Calculated properties

* rhombohedral YScAsTe (R3m, No. 160): HSE06 computed band gap Eg 0.00 eV
* Ca2MgCu3As4 (C222), Co substituting for Cu (4-fold site), 1 in 9: PET-OMat-S (machine-learned potential) energy of substitution 0.65 eV
* monoclinic rubidium indium phosphide (RbInP) (C2/m, No. 12), (010) surface, thickness t = 8.3 Å: PBEsol valence band maximum below the vacuum level 2.73 eV
* D019 MoIr3, Mo-site Co, dopant: Co, 25%: PBEsol+DMFT largest lasting magnetic moment of any d shell in the paramagnetic regime 0.993 μB, maximum instantaneous local moment of a d shell 1.752 μB
* Bi2Al4O9 (Pbam), Ti substituting for Bi, 1 in 4: r2SCAN+D3(BJ)-ATM energy of substitution -2.89 eV
* (10-10) rhombohedral Mg-Bi compound Mg5Bi surface (R32, No. 155), thickness t = 9.6 Å: r²SCAN E_vac − EF 3.53 eV
* orthorhombic Pt-Zn-In-Ga compound Pt8ZnIn5Ga2 (Amm2, No. 38): PBEsol (remark: doubtful: the cell and its end members may not have kept one structure) excess enthalpy over a mechanical mixture of I4/mmm Pt4Zn3Ga and I4/mmm Pt4In3Ga 12.61 meV/atom
* trigonal Ca-Mg-Ag compound Ca2MgAg3 (P-3m1, No. 164): vdW-DF2 (remark: doubtful: it includes the strain energy of another functional's geometry) ΔHf -0.39 eV atom⁻¹